Relaxed structures from a DFT study of these cases:
- the reaction Cu* + pyridine(g) → Cu(py)* (py = pyridine) at a top Cu atom (originally bonded to 3 Cl) on CuCl(110)
- the reaction Cu(py)* + Cl* → Cu vacancy + CuCl(py)(g) (py = pyridine) at a top Cu atom (originally bonded to 3 Cl) on CuCl(110)
- the reaction Cu* + Cl* → Cu vacancy + CuCl(g) at a top Cu atom (originally bonded to 3 Cl) on CuCl(110)
- the reaction Cu* + Cl* + pyridine(g) → Cu vacancy + CuCl(py)(g) (py = pyridine) at a top Cu atom (originally bonded to 3 Cl) on CuCl(110)
- the etch reaction CuCl(s) + pyridine(g) → CuCl(py)(g) (py = pyridine) of bulk CuCl (F-43m)
- a top Cu atom (originally bonded to 3 Cl) carrying 1 py (py = pyridine) on CuCl(110)

They can include metastable forms and reference structures, such as a clean host or a free molecule. Learned potentials proposed many of the starting structures, and made any amorphous part.

A slab (C5Cl40Cu40H5N), relaxed in r2SCAN+rVV10 with the first 32 atoms held:
91
Lattice="13.0353 0 0 -4.3451 12.2898 0 0 0 27.5" pbc="T T F"
Cl 12.092 0.632 6
Cl 7.573 3.756 6.148
Cl -0.889 9.803 6.06
Cl 0.627 3.82 6.333
Cl 3.107 6.953 6.313
Cl 5.099 0.715 6.448
Cl 9.608 7.147 6.45
Cl 5.309 10.296 6.463
Cu 8.016 5.711 7.099
Cu 1.366 5.764 7.077
Cu 10.294 0.225 7.222
Cu 11.758 2.483 7.181
Cu 5.871 2.699 7.224
Cu 3.611 8.974 7.188
Cu -2.691 9.455 7.328
Cu -1.094 11.67 7.266
Cu 2.145 3.43 7.918
Cu 6.045 8.844 7.964
Cu 6.531 0.424 8.143
Cu -1.965 7.074 8.071
Cl 1.945 0.923 8.221
Cl 4.275 4.064 8.2
Cu 4.342 6.754 8.201
Cu 12.612 0.35 8.257
Cu 8.169 3.28 8.26
Cl 10.572 4.003 8.264
Cu -0.366 9.421 8.283
Cl 8.449 10.142 8.255
Cl 1.986 10.181 8.281
Cl 8.697 0.835 8.622
Cl 6.624 6.789 8.587
Cl 0.17 7.002 8.607
Cu 11.813 2.801 9.724
Cu 5.469 2.869 9.729
Cu 3.254 8.96 9.704
Cu 3.267 0.09 9.881
Cu -3.238 9.307 9.864
Cl 0.99 3.721 10.058
Cl 5.386 9.911 10.143
Cl 9.839 6.976 10.18
Cl 5.457 0.683 10.258
Cl 7.549 3.866 10.341
Cl 3.255 6.78 10.272
Cl -1.114 10.045 10.348
Cl 11.839 0.629 10.365
Cu 1.104 5.908 10.705
Cu 5.088 12.052 10.74
Cu 7.825 6.121 10.821
Cl 2.091 9.839 11.814
Cl 4.444 3.708 11.909
Cl 11.023 3.919 11.887
Cl 2.237 0.855 11.957
Cl 8.595 9.968 11.962
Cu 2.167 3.673 12.067
Cl -0.209 7.017 12.224
Cu 6.238 9.516 12.217
Cu 0.132 0.247 12.343
Cl 8.76 1.245 12.294
Cu 10.431 6.27 12.285
Cl 6.294 7.044 12.251
Cu 2.901 11.88 12.343
Cu 8.854 4.044 12.387
Cu 3.916 5.806 12.432
Cu -0.11 9.402 12.42
Cu -0.763 2.555 13.246
Cu 3.817 9.567 13.187
Cu 5.36 11.712 13.242
Cu -0.661 11.864 13.183
Cu 1.517 5.843 13.253
Cu 8.12 6.313 13.338
Cu 9.696 8.58 13.273
Cl 5.621 0.503 13.795
Cu 5.457 2.819 13.914
Cl 11.744 0.562 14.041
Cl 0.974 3.785 14.006
Cl 3.147 7.251 13.954
Cl 7.41 4.077 14.064
Cl -1.482 9.979 14.087
Cl 5.619 9.829 14.437
Cl 9.97 6.777 14.513
N 4.27 3.224 15.426
H 4.792 5.221 15.392
H 3.62 1.275 15.611
C 4.143 4.489 15.859
C 3.49 2.285 15.985
C 3.239 4.857 16.841
C 2.57 2.57 16.977
H 3.17 5.895 17.138
H 1.962 1.773 17.386
C 2.436 3.881 17.413
H 1.715 4.139 18.179

A slab (C5Cl40Cu40H5N), relaxed in r2SCAN+rVV10 with the first 32 atoms held:
91
Lattice="13.0353 0 0 -4.3451 12.2898 0 0 0 27.5" pbc="T T F"
Cl 12.092 0.632 6
Cl 7.573 3.756 6.148
Cl -0.889 9.803 6.06
Cl 0.627 3.82 6.333
Cl 3.107 6.953 6.313
Cl 5.099 0.715 6.448
Cl 9.608 7.147 6.45
Cl 5.309 10.296 6.463
Cu 8.016 5.711 7.099
Cu 1.366 5.764 7.077
Cu 10.294 0.225 7.222
Cu 11.758 2.483 7.181
Cu 5.871 2.699 7.224
Cu 3.611 8.974 7.188
Cu -2.691 9.455 7.328
Cu -1.094 11.67 7.266
Cu 2.145 3.43 7.918
Cu 6.045 8.844 7.964
Cu 6.531 0.424 8.143
Cu -1.965 7.074 8.071
Cl 1.945 0.923 8.221
Cl 4.275 4.064 8.2
Cu 4.342 6.754 8.201
Cu 12.612 0.35 8.257
Cu 8.169 3.28 8.26
Cl 10.572 4.003 8.264
Cu -0.366 9.421 8.283
Cl 8.449 10.142 8.255
Cl 1.986 10.181 8.281
Cl 8.697 0.835 8.622
Cl 6.624 6.789 8.587
Cl 0.17 7.002 8.607
Cu 11.808 2.801 9.708
Cu 5.563 2.98 9.729
Cu 3.246 9.057 9.792
Cu -3.225 9.27 9.859
Cu -1.277 12.153 9.857
Cl 0.991 3.739 10.047
Cl 5.436 9.873 10.139
Cl 5.327 0.734 10.189
Cl 9.838 6.947 10.205
Cl 3.238 6.824 10.26
Cl 11.913 0.647 10.387
Cl 7.612 3.817 10.37
Cl -1.061 9.952 10.398
Cu 1.087 5.952 10.694
Cu 5.361 12.064 10.674
Cu 7.821 6.102 10.815
Cl 4.449 3.679 11.922
Cl 11.012 3.756 11.917
Cl 2.213 10.009 11.863
Cl 8.613 9.987 11.915
Cl 2.27 0.759 11.986
Cu 2.172 3.786 12.012
Cu 6.164 0.433 12.232
Cl 8.548 0.936 12.226
Cl -0.227 7 12.243
Cl 6.282 6.952 12.245
Cu 6.272 9.428 12.217
Cu 10.251 5.901 12.27
Cu 0.182 0.102 12.44
Cu 3.95 5.849 12.354
Cu 0.089 9.344 12.449
Cu 8.88 3.562 12.52
Cu 1.526 5.91 13.232
Cu 3.88 9.482 13.194
Cu 5.402 11.62 13.208
Cu -0.614 2.487 13.306
Cu -2.924 9.112 13.318
Cu -0.424 12.259 13.256
Cu 7.949 5.772 13.37
Cu 5.12 2.3 13.698
Cl 11.717 0.541 14.041
Cl 1.034 3.807 13.987
Cl 3.184 7.228 13.974
Cl 7.305 3.732 14.067
Cl 9.661 7.047 14.133
Cl -1.153 10.154 14.142
Cl 5.83 0.211 14.431
Cl 5.683 9.768 14.434
H 4.811 4.927 15.005
N 4.127 3.002 15.295
C 4.162 4.304 15.611
H 3.343 1.147 15.745
C 3.343 2.196 16.025
C 3.422 4.843 16.65
H 3.481 5.905 16.85
C 2.572 2.653 17.078
C 2.609 4.004 17.397
H 1.95 1.959 17.628
H 2.012 4.395 18.211

A slab (C5Cl40Cu40H5N), relaxed in r2SCAN+rVV10 with the first 32 atoms held:
91
Lattice="13.0353 0 0 -4.3451 12.2898 0 0 0 27.5" pbc="T T F"
Cl 12.092 0.632 6
Cl 7.573 3.756 6.148
Cl -0.889 9.803 6.06
Cl 0.627 3.82 6.333
Cl 3.107 6.953 6.313
Cl 5.099 0.715 6.448
Cl 9.608 7.147 6.45
Cl 5.309 10.296 6.463
Cu 8.016 5.711 7.099
Cu 1.366 5.764 7.077
Cu 10.294 0.225 7.222
Cu 11.758 2.483 7.181
Cu 5.871 2.699 7.224
Cu 3.611 8.974 7.188
Cu -2.691 9.455 7.328
Cu -1.094 11.67 7.266
Cu 2.145 3.43 7.918
Cu 6.045 8.844 7.964
Cu 6.531 0.424 8.143
Cu -1.965 7.074 8.071
Cl 1.945 0.923 8.221
Cl 4.275 4.064 8.2
Cu 4.342 6.754 8.201
Cu 12.612 0.35 8.257
Cu 8.169 3.28 8.26
Cl 10.572 4.003 8.264
Cu -0.366 9.421 8.283
Cl 8.449 10.142 8.255
Cl 1.986 10.181 8.281
Cl 8.697 0.835 8.622
Cl 6.624 6.789 8.587
Cl 0.17 7.002 8.607
Cu 11.789 2.795 9.721
Cu 5.554 2.911 9.72
Cu 3.281 8.967 9.7
Cu -3.196 9.339 9.855
Cu -1.209 12.188 9.851
Cl 0.966 3.756 10.015
Cl 5.411 9.917 10.119
Cl 5.337 0.702 10.224
Cl 9.866 6.976 10.188
Cl 3.274 6.799 10.308
Cl 11.841 0.634 10.371
Cl 7.591 3.827 10.372
Cl -1.046 9.962 10.396
Cu 1.11 5.952 10.694
Cu 5.257 12.103 10.732
Cu 7.855 6.099 10.8
Cl 4.285 3.726 11.819
Cl 2.205 0.838 11.914
Cl 11.074 3.893 11.905
Cl 2.287 9.964 11.878
Cl 8.635 9.99 11.944
Cu 1.859 3.462 12.066
Cl 6.338 7.041 12.229
Cu 6.285 9.522 12.174
Cl 8.403 0.859 12.308
Cu 10.524 6.274 12.278
Cl -0.131 7.049 12.259
Cu 0.128 0.29 12.42
Cu 8.935 4.015 12.409
Cu 1.74 12.165 12.359
Cu 4.046 5.787 12.602
Cu 0.181 9.675 12.551
Cu 1.555 5.789 13.2
Cu 9.676 8.545 13.232
Cu 3.965 9.439 13.236
Cu -0.563 2.638 13.256
Cu 8.191 6.317 13.317
Cu 5.388 11.655 13.25
Cu -0.646 11.956 13.338
Cu 4.972 3.657 13.925
Cl 11.681 0.681 14.012
Cl 7.449 4.146 14.009
Cl 3.164 7.251 14.002
Cl -1.449 9.987 14.014
Cl 5.26 1.045 14.076
Cl 1.14 3.78 14.179
Cl 5.781 9.809 14.442
Cl 10.046 6.799 14.506
H 3.133 5.165 15.677
N 4.732 3.869 15.827
H 6.322 2.603 16.186
C 3.773 4.638 16.37
C 5.56 3.209 16.658
C 3.606 4.768 17.738
C 5.453 3.289 18.034
H 2.816 5.402 18.117
C 4.459 4.082 18.589
H 6.146 2.734 18.653
H 4.352 4.163 19.664
